SnGeS2 (space group Pm, #6) by rVV10 => softest optical mode frequency at q = 0 (negative if unstable) 70.73 cm-1, κl,avg (300 K) 2.200 W/(m·K), direction-averaged lattice contribution to the thermal conductivity at 300 K with every element isotopically pure 2.236 W/(m·K)
ScIr2Ga (space group Fm-3m, #225), (110) biaxial strain, ε = +2% by SevenNet-l3i5 (machine-learned potential) => softest optical mode frequency at q = 0 (negative if unstable) 98.37 cm-1
KNO2 (space group C2, #5) by GAM => softest optical mode frequency at q = 0 (negative if unstable) 70.83 cm-1, ⟨ε∞⟩ 2.096, zero-frequency electronic refractive index (directional average) 1.448; vs experiment: KNO2 (R-3m): refractive index = 1.466 (at 589 nm, in the basal plane)
TiIrAs (space group P-62m, #189) by PET-OMat-S (machine-learned potential) => softest optical mode frequency at q = 0 (negative if unstable) 47.45 cm-1
AuAlTe2 (space group I-42d, #122) by SevenNet-l3i5 (machine-learned potential) => softest optical mode frequency at q = 0 (negative if unstable) 30.33 cm-1
Be4CdTe5 (space group I-4m2), +1.6% uniaxial strain along [001] by DFT-PBEsol => softest optical mode frequency at q = 0 (negative if unstable) 39.80 cm-1
β-GaS, uniaxially strained by +3% along [11-20], zero transverse strain by optB88-vdW => softest optical mode frequency at q = 0 (negative if unstable) 22.03 cm-1
AuI (space group P-3m1) by vdW-DF3-opt1 => softest optical mode frequency at q = 0 (negative if unstable) -48.77 cm-1